Q: What does HSE06 give for Ga_In point defect close to the interface of amorphous HfO2 on amorphous In2O3 (3.1 Å into the a-In2O3 from interface 1) (remark: one site in one model; a metastable level; the glass itself may hold the carrier; this method missed its lab check)?
A: The transition level above valence band of amorphous In2O3 (+1/0) is 1.06 eV.